Computed values

| Compound | System | Theory | Remark | Formation energy (charge -2) [eV] |
|---|---|---|---|---|
| interstitial O in amorphous In-Ga oxide (In:Ga = 1:1) | at a site where it rests at charge 0 as a peroxide ion, with O bonded to In at 2.17 Å, In at 2.19 Å, and O bonded to Ga at 1.96 Å, Ga at 2.20 Å, In at 2.29 Å, Fermi level at the conduction band minimum, against ½O2 | HISS | a learned potential made the glass; not checked against measurements, and a related check on crystals missed; one site in one model; includes a lasting rearrangement of the glass | -1.68 |